{"compound": "aqueous [Mn(H3SiO4)(H2O)5]⁺", "system": "octahedral, sextet, ligand bound by 1 O, protonated at O ×3; ligand, in any protonation state: silicate", "method": "B3LYP-D4/C-PCM with 12 explicit outer waters", "mean bond length from Mn to the ligand's O [Å]": 2.063, "mean bond length from Mn to water [Å]": 2.270, "number of hydrogen bonds donated to the outer waters": 11, "number of hydrogen bonds accepted from the outer waters": 7}